* m-ZrO2(-111) hydroxylated with 4.5 bridging OH nm⁻², tricarbonyl(trimethylenemethane)ruthenium adsorbed on a full inhibitor layer of acetylacetone (enol) (bound by Hacac + OH* → C5H7O2* + H2O; 3.0 per nm²), less one molecule per cell,, 1.33 nm² cell: transition-state theory on optB88-vdW//r²SCAN+rVV10 (remark: not checked against measurements; the reference layer relaxed to a lower form; with estimated vibrations) k_B T² d ln k_des/dT for molecular desorption at 250 °C 0.65 eV, 150 °C rate constant for desorption as the intact molecule, as log10(k/s⁻¹) 9.8, 250 °C rate constant for desorption as the intact molecule, as log10(k/s⁻¹) 11.3, 350 °C rate constant for desorption as the intact molecule, as log10(k/s⁻¹) 12.3
* adsorbed N atom on the Ir(100) surface, 1.7 N atoms/nm², most stable site: BEEF-vdW on rescaled rev-vdW-DF2 geometries (remark: the same calculation in rev-vdW-DF2 missed its lab check on pure metals; the real surface reconstructs, unlike this one) adsorption energy of N relative to gas-phase NH3 − 3/2 H2 (negative = exothermic) 0.88 eV
* bare m-HfO2(-111) surface, surface Hf atom (bonded to H and 6 O; 0.8 Å below the adsorbate-free surface's top heavy atom) beside reacted SiH4 (split into SiH3 (on O) and H (on Hf)), coverage 0.76 per nm²: r²SCAN ΔSCF on r²SCAN+rVV10 geometries (remark: its lab check passed, but had no case like this; its calibration, in a metal, may not carry over; other products may be lower; less sure for a transition metal in a compound) Hf 4f7/2 core-electron binding energy (CEBE) from the adsorbate-free substrate's vacuum level on a scale anchored to one measured line 21.12 eV
* gas-phase reaction WBr4 → WBr3 + Br: ωB97M(2)//PBE0-D3(BJ) enthalpy of bond dissociation at 298 K 317.2 kJ mol⁻¹